Compound; Symmetry; System; Functional; Remark; Result
a-In–Ga–Zn–O with cation ratio In:Ga:Zn = 2:3:1; -; "In atom (bonded to 6 O; 3.59 Å from the defect) at an O vacancy (charge +2; the missing O was bonded to 2 In and 2 Ga; nearest metals Ga at 2.4 Å, In at 2.5 Å, Ga at 2.6 Å, In at 2.9 Å and In at 3.6 Å)"; r²SCAN; "not checked against measurements; a learned potential made the glass; without the cell's charged background, about 0.2 eV higher per unit of positive charge; with the core hole its sign may differ"; "In 1s binding energy shift without final-state effects, relative to the In average in the defect-free film 0.06 eV; defect-induced initial-state shift in the In 1s binding energy of the same atom 0.19 eV"
the reaction NH* → H* + N* on Al/Co-terminated CoAl(110) precovered with 6.6 AlCl per nm²; -; 0.91 nm² cell; harmonic transition-state theory on optB88-vdW//rev-vdW-DF2; "the same calculation in rev-vdW-DF2 missed its lab check on clean surfaces' barriers; the barrier may be too high, as the path starts above the reactants' lowest state; the layer rearranges into a higher form than its reference, and a lower one may exist"; "lg(k_fwd/s⁻¹) at 200 °C -4.4; lg(k_fwd/s⁻¹) at 300 °C -1.2; lg(k_fwd/s⁻¹) at 400 °C 1.0; log10(k_rev/s⁻¹) at 300 °C, per site at unit coverages -1.6"
MoCl4 on CO-precovered Mo(110) (10.7 CO/nm²); -; slab cell with a surface area of 1.12 nm²; RPBE//rev-vdW-DF2; "the same calculation in rev-vdW-DF2 missed its lab check on clean surfaces; it may split as it lands; a ligand has nearly left the adsorbed molecule"; chemisorption or physisorption energy (negative if bound) 1.16 eV
α-quartz SiO2; P3221; P on Si's site next to P on Si's site, net spin 1 μB at charge -1 and 0 μB at charge -2, in a metastable form at charge -2; r²SCAN; "one charge is never the lowest (negative U); it has rearranged away from the named sites; one vibration describes it poorly; such values missed their lab check"; "Huang–Rhys factor S for relaxation in charge state -1 from the geometry of charge state -2 89; energy of the effective phonon mode at charge -1, 1D configuration coordinate for the -1/-2 transition 21 meV; Huang–Rhys factor S for relaxation in charge state -2 from the geometry of charge state -1 65; energy of the effective phonon mode at charge -2, 1D configuration coordinate for the -1/-2 transition 29 meV; emission linewidth at 0 K for hole capture by the -2 charge state 0.53 eV"
isolated slab with 6 metal-atom layers built from bulk P42/nmc ZrO2 in the (101) orientation; -; 3.6 × 3.6 × 5.2 Å cell setting, adsorbate-free, 2 Zr-site Ga dopant(s) and 1 vacant O site(s) per 45 Å² cell, dopants at mid-thickness; LDA on r2SCAN+rVV10 geometries; "not checked against measurements; the doped film is only metastable"; "doping energy per Ga atom, β-Ga2O3 source and m-ZrO2 sink 0.903 eV per Ga; doping-induced change in vacuum-level offset (absolute value) 0.05 eV"
a Ga vacancy near the interface of Al2O3 on Ga-terminated GaAs(001); -; 3.2 Å into the GaAs from interface 1, the upper cation-terminated (001) face of GaAs against Al2O3, at a site bonded to 4 As; HSE; "one site in one model; includes a wider rearrangement of the stack; not converged with the cell's size; this method missed its lab check"; "effective Hubbard correlation energy U of the defect at charge -1 0.22 eV; effective Hubbard correlation energy U of the defect at charge -2 -0.40 eV"
Hf2Si2O5N2 with an amorphous structure; -; reaction Hf-O + HCl → Hf-Cl + H-O of one molecule with one Hf-O bond, at one 2.02 Å bond picked for a low transition state, with the attacked Hf bonded to 3 O and 2 N, and the leaving O to 1 Si and 1 Hf at an angle of 104° to the bond, before the molecule comes; r2SCAN+rVV10; a learned potential made the glass; "net charge on the attacked Hf by Bader partitioning 2.54 e; Bader charge of the leaving oxygen -1.48 e"
adsorbate-free Pt(111) surface; -; ordered monolayer of the alcohol C4H10O (R-OH → RO* + ½ H2, R = butyl), areal density 3.75 nm⁻², 1-molecule supercell; BEEF-vdW on rev-vdW-DF2 geometries; not checked against measurements; "SAM formation energy per molecule vs the unfunctionalized surface and gas-phase precursor (negative if exothermic) 0.47 eV; bare-surface work function Φ_0 5.93 eV"